Computed values

free-standing 2H-MoSe2 monolayer with Nb at the Se site by DFT-HSE06 (remark: not checked against measurements) → E_f(q=0) relative to bcc Nb and solid Se 3.91 eV
amorphous In-Zn-O with In:Zn = 1:5, Zn atom (bonded to 4 O; 2.87 Å from the defect) at interstitial H (charge -1; as H on metal; nearest metals Zn at 1.6 Å, Zn at 1.7 Å, Zn at 2.9 Å, Zn at 3.2 Å and Zn at 3.2 Å) by DFT-r2SCAN (remark: not checked against measurements; a learned potential made the glass; usually not the lowest form at this charge; includes a lasting rearrangement of the glass; without the cell's charged background, about 0.2 eV higher per unit of positive charge; with the core hole its sign may differ) → initial-state zinc 1s core-electron binding energy minus its mean value in the film without defects -0.69 eV, Zn 1s binding energy shift in the initial-state approximation, relative to the same atom without the defect -0.44 eV
HZO [Pc, monoclinic], W-H pair (W_Hf–H_i), spin magnetic moments of 2 and 1 μB in charge states +1 and 0, respectively, metastable in charge state 0 by HISS (remark: such barriers missed their lab check, and real ones can be far lower) → classical thermal barrier for electron capture from the 1D configuration-coordinate model, starting charge state +1 0.00 eV, electron capture barrier from Marcus theory (initial charge state +1) 0.01 eV
cobalt [Fm-3m, cubic], (7 -1 1) facet, stepped surface with (100) terraces, unreconstructed by RPBE on rescaled PBEsol geometries (remark: not checked against measurements) → WF 4.28 eV
the reactant complex of the gas-phase insertion SnCl2 + GeH2 → Sn(GeH2Cl)Cl, singlet by PW6B95-D3(BJ)//ωB97X-D3(BJ) (remark: not checked against measurements) → enthalpy relative to the separated reactants at 298 K -123.7 kJ/mol
InAl3P4 [P-43m, cubic], Cr interstitial defect (Cr_i), ordered alloy by DFT-HSE06 → Cr–P nearest-neighbour bond length for charge +2 2.37 Å, Cr–P nearest-neighbour bond length for charge +1 2.49 Å, Cr–P nearest-neighbour bond length for charge 0 2.47 Å
zirconium-doped rutile GeO2 (P42/mnm), 4.17% Ge-site substitution, 1.5×10²¹ cm⁻³, neutral dopants in a periodic supercell, undoped r2SCAN lattice parameters, without SOC by HSE06 on r2SCAN geometries (remark: not checked against measurements) → mean energy of the third-lowest Zr d level in the conduction band (above the valence band edge) 6.88 eV, bottom of the third-lowest Zr d level in the conduction band (above the valence band edge) 6.81 eV, top of the third-lowest Zr d level in the conduction band (above the valence band edge) 6.93 eV, filling of the third-lowest Zr d level in the conduction band 0.0 %, share on Zr of the third-lowest Zr d level in the conduction band 76 %
LaF3(0001), ligand transfer F* + Al(CH3)3 → CH3* + AlF(CH3)2, which hands CH3 to a top La atom (originally bonded to 9 F; already with 2 CH3 in place of as many F), 1.33 nm² surface cell by r2SCAN+rVV10 (remark: the ligand ends on another atom) → reaction ZPE change, ΔZPE_rxn (separated products minus separated reactants) -0.01 eV
a-InGaZnO (In:Ga:Zn = 2:1:3), O atom (bonded to 1 In, 2 Ga and 1 Zn at 1.89 to 2.32 Å), melt-quench model no. 3, without defects by DFT-r2SCAN (remark: such values missed their lab check; a learned potential made the glass) → ¹⁷O C_Q -1.83 MHz, electric field gradient asymmetry parameter 0.34
alpha-germanium, vacancy-F pair (Vac_Ge–F_i), most stable geometry for each charge state by DFT-HSE06 → ΔE^f (q = 0, hydrostatic, ΔV/V_0 = -1.5%) -34 meV, ΔE^f (q = 0, hydrostatic, ΔV/V_0 = +1.5%) 18 meV, strain-induced change in formation energy of the defect in charge state 0, most favourable orientation, (001) biaxial strain of -2% -303 meV, strain-induced change in formation energy of the defect in charge state 0, most favourable orientation, (001) biaxial strain of +2% -92 meV, strain-induced shift in formation energy for the lowest-energy defect orientation, uniaxial stress along [110], -1% strain, q = 0 -155 meV, strain-induced shift in formation energy for the lowest-energy defect orientation, uniaxial stress along [110], +1% strain, q = 0 -42 meV
m-hafnium oxide, La-Lu pair (La_Hf–Lu_Hf), charge -1, spin 1/2, about C1 symmetry, nucleus: O with 1 O at 2.13 Å, 3 Hf at 2.19 to 2.21 Å and 1 Lu at 2.47 Å, 2.13 Å from the atom with the most spin by r2SCAN on HSE06 geometries (remark: this charge is never the stable one) → quadrupolar coupling constant χ of oxygen-17 -5.55 MHz, N↑ − N↓ in the atom's Voronoi cell 0.377 electrons
niobium disilicide [P6_222, hexagonal], vacancy-mediated migration of Rh, replacing niobium, with a niobium-site vacancy as its partner by optB86b-vdW on r2SCAN geometries (remark: not checked against measurements; an upper bound; activation energies built on it missed their lab check) → energy barrier for migration parallel to [001] 4.73 eV, E_m (3D), upper bound 4.89 eV, highest transition-state energy among the impurity hops, referenced to the ground-state impurity–vacancy complex 3.79 eV
aqueous [Mg(C5H7O2)(OH)(H2O)3], octahedral, singlet, ligand bound by 2 carbonyl O; ligand, in any protonation state: acetylacetonate by ωB97M-V/SMD//B3LYP-D4 with no outer waters → q_IAO(Mg) 1.64 e, intrinsic atomic orbital charge on the acetylacetonate ligand -0.86 e, average IAO charge per water ligand 0.04 e, sum of IAO atomic charges over the OH ligand -0.90 e, q_IAO(most positive H) 0.427 e
amorphous Ga2O3, O vacancy holding one H (charge 0; as H on metal; the missing O was bonded to 3 Ga; nearest metals Ga at 1.9 Å, Ga at 2.2 Å, Ga at 2.3 Å, Ga at 3.0 Å and Ga at 3.5 Å) by HSE06 on r2SCAN geometries (remark: not checked against measurements; a learned potential made the glass; this form is never the stable one in HSE06) → rms width of the whole ESR spectrum from In, Ga and H hyperfine coupling 174.4 mT, overall ESR hyperfine broadening from In, Ga and H nuclei (standard deviation σ, single dominant nucleus excluded) 8.2 mT, participation ratio (PR) of the spin density as a fraction of a roughly 180-atom cell 0.018
amorphous In-Zn-O with In:Zn = 1:1, In atom (bonded to 6 O at 2.10 to 2.35 Å), melt-quench model no. 6, without defects by DFT-r2SCAN (remark: such values missed their lab check, which had only other elements; a learned potential made the glass) → ¹¹⁵In quadrupolar coupling constant C_Q 242 MHz, electric field gradient asymmetry parameter 0.30
splitting of adsorbed H2 into 2 adsorbed hydrogen atoms on the iridium (211) surface carrying 2.2 cyclopentadienyl groups per square nanometer, surface cell area 1.82 nm² by rev-vdW-DF2 (remark: this method missed its lab check on clean surfaces' barriers; the saddle is mainly another motion than the bond's breaking) → reverse activation barrier from the separately adsorbed products 1.14 eV
lead telluride [Fm-3m, cubic], (111) surface plane, Pb atom 1.50 Å below the topmost atom on the Te-terminated face of a relaxed 18.9 Å thick (1×1) slab, opposite face Pb-terminated, cleaved between planes 1.89 Å apart by DFT-r2SCAN (remark: may depend on the slab's thickness) → vertical shift from the bulk lattice site (positive towards the vacuum) 0.64 Å, lateral displacement relative to the bulk-terminated position 0.00 Å, QTAIM atomic charge 0.68 e, nearest Pb–Te separation 3.06 Å
formation of W(SiHClF)F5 from WF6 and SiHCl via gas-phase insertion by ωB97X-D3(BJ) → r(W–F) of the reacting bond in the first reactant 1.84 Å, MBO of the reacting W–F bond in reactant 1 1.09, atomic charge of W in the first reactant from Hirshfeld population analysis 0.99 e
clean Ru(10-10) surface after uptake of 2.2 H atoms/nm², reaction 1/2 H2(g) → H(surface), 0.92 nm² surface cell by r2SCAN+rVV10 (remark: this method missed its lab check; its electronic state is in doubt; r2SCAN+rVV10's magnetism here may be an artefact) → avg. reaction energy, zero to current coverage -0.63 eV, mean reaction energy between 1.1 nm⁻² and this coverage -0.64 eV
amorphous In-Zn-O with In:Zn = 1:2, O atom (bonded to 2 In and 2 Zn; to 2 In and 1 Zn without the defect; 2.81 Å from the defect) at interstitial H (charge -1; as H on metal; nearest metals In at 1.9 Å, In at 2.0 Å, Zn at 2.8 Å, In at 2.9 Å and Zn at 3.1 Å) by DFT-r2SCAN (remark: such values missed their lab check; a learned potential made the glass; usually not the lowest form at this charge) → ¹⁷O C_Q -1.12 MHz, electric field gradient asymmetry parameter 0.22
isolated Sb adatom at the A step of stepped Pt(111) (square microfacet) by transition-state theory on r2SCAN+rVV10 with PBEsol's prefactor (remark: this method missed its lab check on barriers; the slab's magnetism may be an artefact; the prefactor is assumed, and may be tenfold off) → k_ex,down per path (T = 25 °C) 1500 s⁻¹, k_ex,down per path (T = 100 °C) 110000 s⁻¹, k_ex,down per path (T = 250 °C) 1.4e+07 s⁻¹, k_ex,down per path (T = 400 °C) 2e+08 s⁻¹
c-indium oxide, Ni incorporated on the In sublattice (Ni_In), site In (S6), q = -1, 2 unpaired spins by HSE06 (partly with r2SCAN force constants) + T-matrix (remark: not checked against measurements; the defect's scattering is probably a little low; a charged defect's resonance can depend on the cell's size; leaves out scattering by the defect's spin or reorientation) → lowest resonance frequency of phonon scattering from scattering phase shifts, sharp and broad resonances alike 4.8 THz
wurtzite gallium nitride, Be-Mg pair (Be_Ga–Mg_Ga), overall spin moment 1 μB when the defect charge is +1, 0 μB when it is 0 by DD-r2SCAN (remark: one charge is never the lowest (negative U); the spin is unsure) → (+/0) CTL above the VBM 0.68 eV, (+/0) CTL below the CBM 3.01 eV
amorphous In-Ga-Zn oxide (In:Ga:Zn = 3:1:1), O atom (bonded to 3 In and 1 Zn; 3.53 Å from the defect) at interstitial H (charge +1; as a hydroxyl; nearest metals In at 2.5 Å, Ga at 2.6 Å, Zn at 2.6 Å, In at 2.6 Å and In at 2.7 Å) by LAK on r2SCAN geometries (remark: such values missed their lab check; a learned potential made the glass) → ¹⁷O C_Q -1.29 MHz
tungsten mononitride [Pm-3m, cubic], Y interstitial defect (Y_i) by PBEsol on r2SCAN geometries (remark: not checked against measurements) → Y defect formation energy (reference: elemental bulk Y) 0.04 eV
4H-SiC (P63mc) with Mg on 2.78% of the C sites (1.3×10²¹ cm⁻³), periodic array of neutral dopants, site beside 4 Si (quasi-cubic), at the undoped r2SCAN lattice, site symmetry 1, no spin-orbit coupling by LAK on r2SCAN geometries (remark: not checked against measurements; another form is close in energy, and other methods may prefer it) → calculated mean energy of the third-lowest impurity band in the gap (above the valence band edge) 3.07 eV, calculated bottom of the third-lowest impurity band in the gap (above the valence band edge) 2.82 eV, calculated top of the third-lowest impurity band in the gap (above the valence band edge) 3.35 eV, filling of the third-lowest impurity band in the gap 0.0 %, share on Mg of the third-lowest impurity band in the gap 6.0 %, share on Mg's neighbors of the third-lowest impurity band in the gap 43 %
MoCl5 bound to hydroxylated bixbyite-phase Y2O3(111), areal density of bridging OH 3.1/nm², coverage 0.52 × 10¹⁴ cm⁻², molecular state by r2SCAN+rVV10 (remark: at best metastable, as a reacted form is lower in r2SCAN+rVV10; a bond of the surface opens) → closest bonding distance of adsorbate Cl to surface Y 2.79 Å, closest bonding distance of adsorbate Mo to surface O 1.79 Å, shortest donor-H-to-acceptor distance in O-H···Cl hydrogen bonds from the surface 2.35 Å, largest change in Mo–Cl bond distance upon adsorption 0.288 Å
C dangling bond with three Si back-bonds and added NH2 near the SiO2 interface on the polar faces of 4H-SiC, 1.0 Å inside 4H-SiC from interface 2, SiO2/4H-SiC on the (000-1) C face by TASK (remark: one site in one model; a lower structure may be missing; its depth differs with its charge; the same calculation in HSE06 missed its lab check) → thermodynamic transition level ε(+1/0) relative to the 4H-SiC valence band maximum 0.25 eV
zinc-blende ZnS, H interstitial defect (H_i), charge -1, atom: Zn with 1 H at 1.78 Å, 4 S at 2.35 to 2.67 Å and 1 Zn at 2.99 Å, 1.8 Å from the defect by PBEsol ΔSCF on r2SCAN geometries (remark: such values missed their lab check, which had only other elements) → Zn 2p core-level binding energy shift from the defect-free crystal -0.82 eV
Al(CH2CHCH2)(C2H5)2 on Al-terminated NiAl(100) by detailed balance with unit sticking on r2SCAN+rVV10//rev-vdW-DF2 (remark: the same calculation in rev-vdW-DF2 missed its lab check on binding energies; some starts fell apart, so it may be short-lived) → log10 of the rate constant for desorption in s⁻¹ at 200 °C -11.4, log10 of the rate constant for desorption in s⁻¹ at 300 °C -5.9, log10 of the rate constant for desorption in s⁻¹ at 400 °C -2.1
reaction SiH3CH3* → SiH2CH3* + H* on Si-terminated PtSi(011) (axes b < a < c) precovered with 3.8 CH3 per nm², surface cell area 1.58 nm² by rev-vdW-DF2 (remark: not checked against measurements) → Δ_rE for separately adsorbed species -1.27 eV
the aqueous cleavage of the Si-O bond of SiF3-OAl(OH)3⁻ (a cluster model of a silicate of Al) by water (helped by H3PO4), 3 further explicit waters, etchant at 1 mol/L, associative path by LC-ωPBE-D3(BJ)/SMD//B3LYP-D4 (remark: this method missed its lab check; includes the metal's uptake of water; the metal may hold too few waters; forms with a further bridge, which can be much lower, were left out) → Gibbs free energy of the reactant complex relative to the separated reactants at 25 °C -4.4 kJ/mol, Gibbs energy of activation for TS1 measured from the separated reactants (Si-O formation and H transfer, 25 °C) 24.9 kJ/mol, G_rel of the 1st intermediate (adduct, T = 25 °C, referenced to separated reactants) -5.4 kJ/mol, G_rel of the 2nd TS (2 H transfers, T = 25 °C, zero at isolated reactants) 0.6 kJ/mol, Gibbs free energy of the second intermediate (adduct) relative to the separated reactants at 25 °C -7.6 kJ/mol, relative Gibbs energy of the third transition state (Si-O bond formation, 25 °C, separated reactants = 0) 23.3 kJ/mol